Within r2SCAN+rVV10, Ge₈SiC₇ [P3m1] (-0.8% (0001) biaxial strain) is found to have a strain perpendicular to the (0001) plane of 0.099 %.

HfS₂ [Pca2₁] was studied in hybrid DFT (HSE06), where its theoretical smallest valence-to-conduction band gap at the same k-point equals 2.314 eV.

Hf₃Zr₃PdSb₂ [P6̄2m] was studied in vdW-DF-C09, where its N(E) within ~0.2 eV of EF equals 0.667 states/eV per atom.

Within DFT-PBEsol, CeRu2As2 [I4/mmm] (-1% biaxial strain in the (001) plane) (remark: doubtful) is found to have a N(E) within ~0.2 eV of EF of 1.643 states/eV per atom.

Within PET-OMAD-S+D3(BJ) (machine-learned potential), Hf₂SnGeO₈ [I4̄m2] ([110], [001] shear strain component = +2.25%) is found to have an E(ε) − E(0) of 1.303 meV atom⁻¹ and a stress in shear of 1.554 GPa.

SnReSe₄ [P2/m] was studied in r2SCAN+rVV10, where its N(E) within ~0.2 eV of EF equals 0.428 states/eV per atom, its spin polarization P close to the Fermi level equals 17.29 % and its max. atomic spin moment ms equals 1.468 μ_B.

Within HSE12+SOC, Mo₄C₃ [R3̄m] is found to have a N(E) within ~0.2 eV of EF of 0.323 states/eV per atom.

Within DFT-PBEsol, TiNbO₄ [I4̄m2] is found to have a N(E) within ~0.2 eV of EF of 0.617 states/eV per atom, a spin polarization P close to the Fermi level of 55.17 % and a max. atomic spin moment ms of 0.407 μ_B.

Within SevenNet-l3i5 (machine-learned potential), CeZnMg [P6₃/mmc] is found to have a stiffness matrix element C44 of 21.39 GPa, a νH of 0.252, a polycrystalline longitudinal sound velocity of 3.655 km s⁻¹, a transverse wave speed cT in a polycrystalline solid of 2.104 km s⁻¹ and a Debye temperature derived from elastic moduli of 245.5 K.

Cs₆OSe₂ [P3̄m1] (at 0.5 gigapascals) was studied in hybrid DFT (HSE06), where its unit cell dimension a equals 8.010 angstrom, its unit cell dimension c equals 6.170 angstrom, its density equals 4.706 g/cm3 and its mean distance to the closest neighbouring atom equals 3.013 angstrom.

Within WC, TiNiSi₂ [P4/mmm] is found to have a theoretical band gap of 0.0 eV.

Within DFT-PBEsol, FeMn₅ [P4/mmm] (remark: doubtful; without LO-TO splitting) is found to have an ω_max(Γ) of 293 cm-1.

TiNbRu₂Co₂ [Imm2] (+2.25% (010) biaxial strain) was studied in HSE12s, where its volume equals 14 A^3/atom.

P₂OS₂ [C2/m] was studied in HSE06+D3, where its density equals 2.720 g/cm3, its mean distance to the closest neighbouring atom equals 1.927 angstrom, its unit cell dimension a equals 10.45 angstrom, its unit cell dimension b equals 3.661 angstrom, its unit cell dimension c equals 9.320 angstrom and its ∠(a, c) of the conventional cell equals 103.5 deg.

RbMnCl3 [P4/mbm] (spins parallel) was studied in DFT-PBEsol, where its net magnetization equals 1.0 μB per atom.

Sr₂CaNSb [Imma] was studied in DFT-PBEsol, where its polycrystalline shear modulus in the Voigt-Reuss-Hill approximation equals 43.86 GPa, its Hill-averaged Young's modulus equals 103.4 GPa, its maximum phonon frequency at Γ (simulation cell) equals 400.1 cm-1, its νH equals 0.178, its polycrystalline longitudinal sound velocity equals 4.959 km s⁻¹ and its transverse wave speed cT in a polycrystalline solid equals 3.103 km s⁻¹.